formula  case  theory  remark  log10(k_d/s⁻¹) for desorption at 200 °C  log10(k_d/s⁻¹) for desorption at 300 °C  log10(k_d/s⁻¹) for desorption at 400 °C
CO adsorbed on the Si-terminated CoSi2(111) surface  -  detailed balance with unit sticking on r2SCAN+rVV10//rev-vdW-DF2  the same calculation in rev-vdW-DF2 missed its lab check on binding energies  -1.9  1.2  3.3
CH3C(CH3)NCCH adsorbed on CoSi(100) exposing both Co and Si atoms  -  detailed balance with unit sticking on optB88-vdW//rev-vdW-DF2  the same calculation in rev-vdW-DF2 missed its lab check on binding energies  -7.0  -2.3  0.9
Ta(CH3O)5 adsorbed on Al-terminated Al3Ta(110)  -  detailed balance with unit sticking on rev-vdW-DF2  this method missed its lab check on binding energies; some starts fell apart, so it may be short-lived  -14.8  -8.7  -4.4
atomic Zn adsorbate/W(110) system  -  detailed balance with unit sticking on optB88-vdW//rev-vdW-DF2  the same calculation in rev-vdW-DF2 missed its lab check on binding energies  -1.2  1.4  3.2
Ru(10-15) with adsorbed C2H6  -  detailed balance with unit sticking on rev-vdW-DF2  this method missed its lab check on binding energies  9.8  10.6  11.1
Mo(PF3)6/MoSi2(10-11) (hexagonal phase, Si termination)  -  detailed balance with unit sticking on optB88-vdW//rev-vdW-DF2  the same calculation in rev-vdW-DF2 missed its lab check on binding energies  11.4  12.5  13.3
AlH2(N(CH3)2) adsorbed on Al/Ni-terminated NiAl(110)  -  detailed balance with unit sticking on r2SCAN+rVV10//rev-vdW-DF2  the same calculation in rev-vdW-DF2 missed its lab check on binding energies  -10.8  -5.8  -2.3
(110)-oriented RhAl with Al(N(CH3)2)2Cl adsorbed on its Al/Rh-terminated surface  -  detailed balance with unit sticking on rev-vdW-DF2  this method missed its lab check on binding energies  -8.8  -3.9  -0.4
Mo(321) with adsorbed CH3CHCH2  -  detailed balance with unit sticking on rev-vdW-DF2  this method missed its lab check on binding energies  -1.4  1.9  4.1
EtCpH adsorbed on Ni/Si-terminated NiSi(111)  EtCpH: 1-ethylcyclopentadiene  detailed balance with unit sticking on rev-vdW-DF2  this method missed its lab check on binding energies  -1.8  1.9  4.4
AlH2Cl adsorbed at the Al-terminated γ-TiAl(110) surface  -  detailed balance with unit sticking on r2SCAN+rVV10//rev-vdW-DF2  the same calculation in rev-vdW-DF2 missed its lab check on binding energies; a bond is so stretched that an adsorbate may be little more than its pieces; the slab's lower magnetic state isn't used  -7.4  -3.2  -0.3
cyclo-C(CHCH3)CHCHCHCH adsorption structure on Ir(111)  -  detailed balance with unit sticking on RPBE//rev-vdW-DF2  the same calculation in rev-vdW-DF2 missed its lab check on binding energies  2.4  5.4  7.5
AlCl3 adsorbed on Al3Sc(111) exposing both Al and Sc atoms  -  detailed balance with unit sticking on r2SCAN+rVV10//rev-vdW-DF2  the same calculation in rev-vdW-DF2 missed its lab check on binding energies  -3.1  0.1  2.4
CuCl adsorbed on Al-terminated θ-CuAl2(001)  -  detailed balance with unit sticking on optB88-vdW//rev-vdW-DF2  the same calculation in rev-vdW-DF2 missed its lab check on binding energies; some starts fell apart, so it may be short-lived  -18.9  -12.8  -8.6
H2/TiSi(210) adsorption system (Si-terminated surface, crystal axes chosen so that b < c < a)  -  detailed balance with unit sticking on rev-vdW-DF2  this method missed its lab check on binding energies  11.3  11.9  12.2
(110)-oriented CoAl with Al(CH3CH(CH2)CH3)2Cl adsorbed on its Al/Co-terminated surface  -  detailed balance with unit sticking on rev-vdW-DF2  this method missed its lab check on binding energies; some starts fell apart, so it may be short-lived  -3.4  0.4  3.1
CH2CCH2 on the Si-terminated IrSi(011) surface (axes b < a < c)  -  detailed balance with unit sticking on rev-vdW-DF2  this method missed its lab check on binding energies  -1.0  2.3  4.6
adsorbed atomic F on Si-terminated Mo3Si(110)  -  detailed balance with unit sticking on RPBE//rev-vdW-DF2  the same calculation in rev-vdW-DF2 missed its lab check on binding energies  -35.0  -26.4  -20.4
CH2CHCHCCH2 on the Si-terminated PtSi(011) surface (axes b < a < c)  -  detailed balance with unit sticking on RPBE//rev-vdW-DF2  the same calculation in rev-vdW-DF2 missed its lab check on binding energies  -1.7  1.8  4.3
SiCl3F* on the Ni-terminated δ-Ni2Si(100) surface (axes b < a < c)  -  detailed balance with unit sticking on rev-vdW-DF2  this method missed its lab check on binding energies  8.0  9.4  10.4
Ni(111) with adsorbed CH3CCH  -  detailed balance with unit sticking on optB88-vdW//rev-vdW-DF2  the same calculation in rev-vdW-DF2 missed its lab check on binding energies  -9.5  -4.9  -1.6
SiI2 on the silicon-terminated (021) surface of C49-phase TiSi2 (lattice parameters a < c < b)  -  detailed balance with unit sticking on optB88-vdW//rev-vdW-DF2  the same calculation in rev-vdW-DF2 missed its lab check on binding energies; an adsorbate has partly split; some starts fell apart, so it may be short-lived  -6.1  -2.1  0.7
CH3F adsorbed on Ru/Si-terminated CsCl-type RuSi(110)  -  detailed balance with unit sticking on optB88-vdW//rev-vdW-DF2  the same calculation in rev-vdW-DF2 missed its lab check on binding energies  12.0  12.3  12.4
Rh(111) with adsorbed CH2CHCHO  -  detailed balance with unit sticking on optB88-vdW//rev-vdW-DF2  the same calculation in rev-vdW-DF2 missed its lab check on binding energies  -2.6  1.1  3.7